Computed values

harmonic transition-state theory on rev-vdW-DF2 predicts that the dissociation of adsorbed SiH3CH3 into adsorbed CH3 and SiH3 on Si-terminated NiSi2(111) with 9.5 preadsorbed Cl atoms per nm² (surface cell area 1.15 nm²) (remark: this method missed its lab check on clean surfaces' barriers; the surface itself rearranges; the layer rearranges into a higher form than its reference, and a lower one may exist; the barrier may be too high, as the path starts above the reactants' lowest state) has a log10 of the reverse rate constant in s⁻¹ at 300 °C, per site at unit coverages of -3.7. HSE06 ΔSCF on r2SCAN+rVV10 geometries predicts that a C atom (bonded to 2 H and 2 C; one of 2 alike) of intact adsorbed BuSH on bare monoclinic ZrO2(-111) (coverage 0.75 per nm²) (remark: its lab check passed, but had no case like this; at best metastable, as a reacted form is lower) has a C 1s binding energy (referenced to the vacuum level of the adsorbate-free surface, calibrated to one measured line) of 289.91 eV. r2SCAN+rVV10 gives the reaction Ga-O + HF → Ga-F + H-O of one molecule with one Ga-O bond in Ga2O3 in the amorphous state (for one 1.84 Å Ga–O bond chosen for its low-energy transition state, attacked Ga coordinated by 4 O, leaving O by 3 Ga, Ga–O–Ga angles 94° and 118° to that bond) (remark: a learned potential made the glass; other bonds change too; the attacked bond doesn't fully break) a ZPE correction to the reaction energy (from the gas-phase molecule and pristine glass) of 0.09 eV. r2SCAN+rVV10//rev-vdW-DF2 predicts that AlH3(N(CH3)3) adsorbed on Al/Sc-terminated Al3Sc(111) precovered with 2.5 Me-amd per nm² (2.03 nm² cell, Me-amd: N,N'-dimethylacetamidinate) (remark: the same calculation in rev-vdW-DF2 missed its lab check on clean surfaces; the layer rearranges into a higher form than its reference, and a lower one may exist; it may split as it lands; an adsorbed state may be short-lived; the clean surface's cell may differ in width) has an adsorption energy relative to that on the clean surface (positive = destabilized) of 0.53 eV. PBEsol on r2SCAN geometries predicts that Li_i in MoP (P-6m2) (remark: not checked against measurements) has a dissolution energy of Li, referenced to bulk Li of 1.86 eV. ωB97M-V//ωB97X-D3(BJ) predicts that the unimolecular dissociation pathway TaF4(NiPr2)⁻ → NiPr2⁻ + TaF4 in vacuum (remark: not checked against measurements) has a 0 K dissociation energy of 3.85 eV. r2SCAN with half a core hole predicts that an O atom (neighbours Ga at 1.88 Å (which has 4 O), In at 2.06 Å (5 O), In at 2.30 Å (6 O); 2.24 Å from the defect) at an O vacancy (charge +2; the missing O was bonded to 2 In and 1 Ga; nearest metals Ga at 2.0 Å, In at 2.2 Å, In at 2.5 Å, Ga at 3.3 Å and Zn at 3.6 Å) in amorphous indium gallium zinc oxide with an atomic ratio of In:Ga:Zn = 2:1:2 (spectral broadening 1 eV, measured ZnO peak used as the energy calibration standard) (remark: such values missed their lab check; a learned potential made the glass; includes a lasting rearrangement of the glass) has an oxygen K-edge absorption peak energy (5th of 6 peaks) of 542.2 eV and an oxygen K-edge absorption peak energy (6th of 6 peaks) of 546.5 eV. r2SCAN+rVV10//rev-vdW-DF2 predicts that the reaction Ti(CH3)2Cp2(g) + 18 SiH2Cl2(g) → TiSi2(s) + 16 SiCl2(g) + 12 CH4(g) + 4 HCl(g) (remark: this method missed its lab check, putting depositions too far uphill) has an electronic reaction energy ΔE_r of 16.54 eV, a Gibbs free energy change at 200 °C for gaseous reactants and products each at 1 bar of 8.16 eV, a Gibbs free energy change at 300 °C for gaseous reactants and products each at 1 bar of 6.22 eV and a Gibbs free energy change at 400 °C for gaseous reactants and products each at 1 bar of 4.32 eV. DFT-PBEsol predicts that Tb-doped polar orthorhombic ZrO2 (Pca2₁) with Tb on 18.8% of cation sites and charge-compensating vacancies on 4.69% of O sites (fully relaxed, one Zr26Tb6O61 special quasirandom structure (SQS), single-domain, x_1 along the long axis and x_3 along P, with P referenced to fluorite) (remark: not checked against measurements; the polar phase is strongly distorted; a more distorted form of the stress-free polar phase is lower) has an e33 of -0.18 C/m², an e31 of 0.60 C/m², an e32 of -0.22 C/m², an e15 of 0.22 C/m² and an e24 of 0.82 C/m². HSE06 on r2SCAN geometries predicts that an H atom (neighbours Zn at 1.66 Å (which has 3 O), Zn at 1.69 Å (3 O); nearest O at 2.62 and 2.68 Å) at an O vacancy holding two H (charge 0; as two H on metals; the missing O was bonded to 1 Ga and 3 Zn; nearest metals Ga at 1.7 Å, Zn at 2.2 Å, Zn at 2.4 Å, Zn at 2.5 Å and Zn at 3.3 Å) in a-GaZnO (Ga:Zn = 1:2) (remark: such values missed their lab check, which had only other elements; a learned potential made the glass; includes a lasting rearrangement of the glass) has a ²H QCC (C_Q) of -0.044 MHz and an electric-field-gradient (EFG) asymmetry η of 0.81. HSE06-D3(BJ)//r2SCAN+rVV10 with a ωB97M-V cluster correction gives the etch step (*N)3Si(NH2) + HCl(g) → (*N)3SiCl + NH3(g) (HCl replacing NH2) on NH2/NH-terminated β-Si3N4(10-10) (4.5 NH2/nm², 4.5 NH/nm²) (1.32 nm² surface cell) (remark: r2SCAN+rVV10 missed its lab check on barriers; a higher saddle may lie on the way; a lower path may exist; a proton is already shared or passed in the adsorbed state; the saddle covers only a later part of the step) an energy barrier from the adsorbed reactants to the transition state of 1.38 eV. LAK on r2SCAN geometries gives an O atom (neighbours Ga at 1.89 Å (which has 4 O), Zn at 2.08 Å (4 O), In at 2.15 Å (5 O), In at 2.18 Å (6 O); 2.64 Å from the defect) at an O vacancy holding one H (charge +1; as H on metal; the missing O was bonded to 2 In and 2 Zn; nearest metals Zn at 1.7 Å, Zn at 1.8 Å, In at 2.5 Å, In at 2.7 Å and Zn at 3.6 Å) in amorphous indium gallium zinc oxide with an atomic ratio of In:Ga:Zn = 3:1:1 (remark: such values missed their lab check; a learned potential made the glass) a ¹⁷O QCC (C_Q) of 3.20 MHz and an electric-field-gradient (EFG) asymmetry η of 0.62. PBE0-D3(BJ)/SMD//B3LYP-D4 predicts that peroxyacetic acid/HF oxidation of the Ge-Ge bond in GeH(GeH3)(OH)-GeH3, a cluster model of germanium, in water (+3 explicit H2O, [preassociated etchant] = 1 M, stepwise oxidation) (remark: this method missed its lab check; B3LYP-D4 and ωB97M-V disagree, so the saddle may be misplaced; ωB97M-V's barriers for Ge and SiGe are far above those from measured etch rates) has a Gibbs free energy barrier at 25 °C (largest rise from the reactants or any preceding minimum) of 93.7 kJ mol⁻¹ and a log10(k_Eyring/s⁻¹) per bond at 25 °C with 1 mol/L pre-associated etchant of -3.6. LAK on r2SCAN geometries gives Nb_Mg-doped MgZnO2 (Pmc2_1, 3.12% of Mg sites, 6.6×10^20 cm^-3) (non-SOC calculation, ordered alloy host at its undoped r2SCAN lattice constants, periodic neutral impurity array) (remark: not checked against measurements) a Fermi level relative to the conduction band minimum of the undoped host at the same electron concentration with a jellium background of 0.741 eV. r2SCAN molecular dynamics predicts that a primary knock-on phosphorus atom in InP (F-43m) (E_PKA = 14.3 eV, one run, T = 0 K, 144 atoms, CN = 4 (In), initial velocity along [-0.2 -1 -0.57], 29° off the PKA→bonded neighbor vector, impact parameter b = 1.2 Å to In 2.2 Å ahead) has an E_kin of the PKA at 39.53 fs of 4.72 eV, an E_kin of the PKA at 59.51 fs of 1.16 eV, an E_kin of the PKA at 85.85 fs of 0.07 eV, an E_kin of the PKA at 132.33 fs of 1.11 eV, an E_kin of the PKA at 192.92 fs of 0.28 eV and an E_kin of the PKA at 292.05 fs of 0.30 eV. DFT (r2SCAN) predicts that (10-10) cleavage through a layer of substitutional Si on N sites in TaN (P-6m2) (WC-type, 1/4 Si per primitive surface cell (2.95 per nm²), neutral, cleavage plane between layers spaced 1.70 Å, one side N-terminated, the other Ta-terminated) (remark: r2SCAN probably overstates the clean faces' magnetism; the guest affects this cut only indirectly) has a rigid-body separation energy E_sep at a crack opening of 0.25 Å of 0.642 J m-2, a rigid-body separation energy E_sep at a crack opening of 0.45 Å of 1.640 J m-2, a rigid-body separation energy E_sep at a crack opening of 0.52 Å of 2.018 J m-2, a rigid-body separation energy E_sep at a crack opening of 0.65 Å of 2.715 J m-2, a rigid-body separation energy E_sep at a crack opening of 0.9 Å of 3.932 J m-2 and a rigid-body separation energy E_sep at a crack opening of 1.4 Å of 5.374 J m-2. binary-encounter-Bethe (BEB) theory on G0W0 levels//ωB97X-D3(BJ) gives gaseous WOCl4(C2H4) (name: tetrachloro(ethylene)oxotungsten) (remark: not checked against measurements) a total electron-impact ionization cross section at 100 eV of 24.1 Å², a total electron-impact ionization cross section at 200 eV of 19.0 Å², a total electron-impact ionization cross section at 500 eV of 11.0 Å² and a total electron-impact ionization cross section at 1000 eV of 6.67 Å². r2SCAN ΔSCF predicts that the Sn_Ga–Mg_Ga complex in cubic GaAs (charge 0, atom: As with 2 Ga at 2.43 Å, 1 Mg at 2.55 Å and 1 Sn at 2.57 Å, 2.6 Å from the defect) (remark: such values missed their lab check; one k-point can split like atoms by about 0.3 eV) has an As 3d XPS chemical shift relative to the defect-free host of -0.13 eV, an As 3d BE shift due to initial-state effects, relative to the perfect lattice of -0.17 eV and a final-state relaxation contribution to the As 3d BE shift from the perfect-lattice value of 0.04 eV. DFT (r2SCAN) gives an O atom (bonded to 2 In, 1 Ga and 1 Zn; 2.96 Å from the defect) at interstitial H (charge +1; as a hydroxyl; nearest metals In at 2.5 Å, In at 2.6 Å, In at 2.8 Å, In at 2.9 Å and Ga at 3.1 Å) in amorphous indium gallium zinc oxide with an atomic ratio of In:Ga:Zn = 2:3:1 (remark: not checked against measurements; a learned potential made the glass; without the cell's charged background, about 0.2 eV higher per unit of positive charge; with the core hole its sign may differ) an O 1s binding energy shift in the initial-state approximation, relative to the O mean in the pristine film of -0.09 eV and a ΔE_B(O 1s, initial state) with respect to the same site in the defect-free cell of 0.01 eV. RPBE on r2SCAN geometries gives manganese diffusing interstitially in TiB2 (P6/mmm) (remark: not checked against measurements) a barrier to migration parallel to the (001) plane of 0.36 eV and an upper limit on the migration energy for diffusion in all three dimensions of 1.78 eV. HSE06 on r2SCAN geometries predicts that an O atom (bonded to 3 Ga at 1.93 to 1.99 Å) in a-InGaO (In:Ga = 1:5) (pristine, quenched model 8) (remark: such values missed their lab check; a learned potential made the glass) has a ¹⁷O QCC (C_Q) of 4.32 MHz. r2SCAN+rVV10 gives the reaction AsH2C(CH3)3(g) + CH3* → AsHC(CH3)3* + CH4(g) (exchange with a surface group; the molecule's H atom bonds to the surface group's C atom, and the rest of the molecule stays on the surface) at a surface Ga atom on otherwise clean GaP(110) (a neighbouring P bears H, 1.25 nm² cell) a vibrational zero-point contribution to the energy barrier from the adsorbed state of -0.08 eV, a ΔZPE (separated reactants → transition state) of -0.06 eV, a vibrational zero-point contribution to the adsorption energy ΔE_ads in the pre-reaction complex of 0.02 eV and a vibrational zero-point energy of the separated products relative to the separated reactants of 0.03 eV. HSE06 ΔSCF on r2SCAN+rVV10 geometries gives an O atom (in C10H10O3Y; bonded to O and C; one of 2 alike) of the adsorbed product of the step O-Y(C5H5)2* + O3 → O-Y(C5H5)(C5H5O3)* (earlier: YCp3 binds at O-H and loses Cp as CpH) on SiO2(101) (α-cristobalite, single SiOH: 4.9 nm⁻²) (coverage = 0.61/nm2) (remark: not checked against measurements; the product may have lower forms; less sure, as electrons probably drifted into a level that the hole pulls down) an O 1s BE shift (reference: O attached to O in O3 vapor) of -2.81 eV. binary-encounter-Bethe (BEB) theory on Hartree-Fock orbitals with an ωB97M-V threshold predicts that gaseous SbCl2(NEtMe) (name: dichloro(ethylmethylamido)antimony) (remark: not checked against measurements) has a total electron-impact ionization cross section at 70 eV of 20.2 Å², a total electron-impact ionization cross section at 100 eV of 19.5 Å², a total electron-impact ionization cross section at 200 eV of 15.2 Å², a total electron-impact ionization cross section at 500 eV of 8.76 Å² and a total electron-impact ionization cross section at 1000 eV of 5.27 Å².